First-principles data

Compound & Space group & Case & Method & Remark & Result \\
\hline
TiCo2Al3 & P4/mmm & Pb substituting for Al (8-fold site), 1 in 12 & r2SCAN & - & D(E) averaged from about 0.4 eV below to about 0.4 eV above E_F 0.618 states/eV per atom \\
SnCdBr2I2 & C2/m, #12 & - & r2SCAN+rVV10 & - & density ρ 5.082 g/cm³; mean NN distance 2.911 angstrom; mean bond length at the Sn site for 6-fold coordination 3.053 angstrom \\
W2MoCo3 & Pmm2 & - & SOGGA & doubtful: it includes the strain energy of another functional's geometry & E_form 0.14 eV per atom \\
Pt2Fe3Si2 & C2/m, #12 & - & r2SCAN & - & mean bond length at the Fe site for 12-fold coordination 2.659 angstrom \\